Calculations on ScMgRh4Al2 (P4/mmm, tetragonal) with r2SCAN yield an electrical resistivity at 300 K of 4.7 micro-ohm cm.
Calculations on half-Heusler MnPtSn with PBEsol yield an electrical resistivity at 300 K of 9.7 micro-ohm cm.
Calculations on TaW (P2_1/m, monoclinic) with PBEsol + SOC yield an electrical resistivity at 300 K of 7.6 micro-ohm cm.
With PBEsol + SOC, we obtain for L12 LaTl3 (Pm-3m, cubic) an electrical resistivity at 300 K of 38.0 micro-ohm cm.
With r2SCAN, we obtain for W3Mo (I4/mmm, tetragonal) an electrical resistivity at 300 K of 5.5 micro-ohm cm.
Calculations on Ta2Ge (I4/mcm) with r2SCAN yield an electrical resistivity at 300 K of 57.0 micro-ohm cm. In the lab, Ta2Ge (phase not stated) shows a resistivity of 330 μΩ cm (298 K).
With r2SCAN, we obtain for half-Heusler MgNiSb (F-43m, cubic) an electrical resistivity at 300 K of 8.6 micro-ohm cm.
Calculations on Heusler Co2HfSn (Fm-3m) with PBEsol yield an electrical resistivity at 300 K of 27.0 micro-ohm cm.
With r2SCAN, we obtain for YNiP (P6_3/mmc, hexagonal) an electrical resistivity at 300 K of 28.0 micro-ohm cm.
With r2SCAN, we obtain for PdAl2 (Fm-3m, cubic) an electrical resistivity at 300 K of 6.4 micro-ohm cm.
Calculations on Mg3RhAu2In3 (P-62m, hexagonal) with r2SCAN yield an electrical resistivity at 300 K of 14.0 micro-ohm cm.
With r2SCAN, we obtain for L10 PdZn (P4/mmm, tetragonal) an electrical resistivity at 300 K of 3.9 micro-ohm cm.
Calculations on ErAu3 (Pmmn) with r2SCAN yield an electrical resistivity at 300 K of 15.0 micro-ohm cm.
Calculations on Ti4C3O (Cmmm, orthorhombic) with r2SCAN yield an electrical resistivity at 300 K of 16.0 micro-ohm cm.
Calculations on BaNi2P4 (Immm, orthorhombic) with r2SCAN yield an electrical resistivity at 300 K of 22.0 micro-ohm cm.
With r2SCAN, we obtain for TaNb2Sn (P4_2/mmc, tetragonal) an electrical resistivity at 300 K of 130.0 micro-ohm cm.